Calculated properties

According to PET-MAD-S 1.6 (machine-learned potential), WMo2C3 (space group P-6m2) (uniaxial strain ∥ [1-100]: -2%) has a strain energy of 5.975 meV atom⁻¹ and a σ (uniaxial, tension positive) of -9.078 GPa.
At the MACE-MPA-0 (machine-learned potential) level, HfNb4C5 (space group R-3m) (ε_biax = +1.2% in the (0001) plane) shows a strain energy of 5.590 meV atom⁻¹ and a mean in-plane stress (negative in compression) of 6.340 GPa.
According to PET-MAD-S 1.6+D3(BJ) (machine-learned potential), In8Te3Se3S2 (space group P3m1) (shear strain of +3.6% between the [11-20] and [0001] directions) has a strain energy of 1.062 meV atom⁻¹ and a τ_shear of 0.308 GPa.
At the PBE+D3(BJ) level, zinc-blende gallium(III) antimonide (space group F-43m) (uniaxial [001] strain of +3%, laterally clamped) shows a strain energy of 6.240 meV atom⁻¹ and a σ (uniaxial, tension positive) of 2.283 GPa.